First-principles data

Task: estimate the transition-state theory on HSE06-D3(BJ)//r2SCAN+rVV10 result for bis(ethylcyclopentadienyl)ruthenium adsorbed on a full inhibitor layer of butanoic acid (bound by nPrCOOH + OH* → C4H7O2* + H2O; 0.7 per nm²) on amorphous SiO2 with a methylated surface, used as a model of SiOCH, having 2.8 Si-CH3 and 1.4 OH per square nanometer (1.45 nm² supercell) (remark: not checked against measurements; one patch of a glass that a learned potential made; the slab may have a lower form; with estimated vibrations).
Answer: Arrhenius activation energy of molecular desorption (250 °C) 0.66 eV, log10 of the rate constant of molecular desorption in s⁻¹ (150 °C) 10.3, log10 of the rate constant of molecular desorption in s⁻¹ (250 °C) 11.9 and log10 of the rate constant of molecular desorption in s⁻¹ (350 °C) 12.9

Task: estimate the transition-state theory on optB88-vdW//r2SCAN+rVV10 result for (benzene)(1,3-cyclohexadiene)ruthenium adsorbed on a full inhibitor layer of acetylacetone (enol) (bound by Hacac → C5H7O2* + ½ H2; 2.5 per nm²) on bare Ru(0001) (1.57 nm² cell) (remark: not checked against measurements; with estimated vibrations).
Answer: Arrhenius activation energy of molecular desorption (250 °C) 0.91 eV, log10 of the rate constant of molecular desorption in s⁻¹ (150 °C) 7.1, log10 of the rate constant of molecular desorption in s⁻¹ (250 °C) 9.2 and log10 of the rate constant of molecular desorption in s⁻¹ (350 °C) 10.5